Computed values

trigonal Pb2CdI6 (P-31m)
functional: r2SCAN+D3(BJ)
directional harmonic mean hole mass ⟨1/mh*⟩⁻¹: 0.705 m_e

orthorhombic Sr2Sc2CuAgTe6 (Amm2)
functional: DFT-r2SCAN
directional harmonic mean hole mass ⟨1/mh*⟩⁻¹: 0.313 m_e
mixing enthalpy with respect to Cmcm SrScCuTe3 and Cmcm SrScAgTe3: 0.303 meV per atom

orthorhombic RbVCl6 (Imm2)
functional: DFT-r2SCAN
remark: doubtful
directional harmonic mean hole mass ⟨1/mh*⟩⁻¹: 1.711 m_e

triclinic Sn5PbO8 (P-1)
functional: r2SCAN+rVV10
directional harmonic mean hole mass ⟨1/mh*⟩⁻¹: 0.846 m_e
mixing enthalpy with respect to P21/c Sn3O4 and P21/c Pb3O4: 108.8 meV per atom